r2SCAN meta-GGA gives the Co-Ir-Sn compound CoIrSn$_4$ (#123) a shortest Co–Sn distance of 2.67 Å and a shortest Ir–Sn distance of 2.75 Å.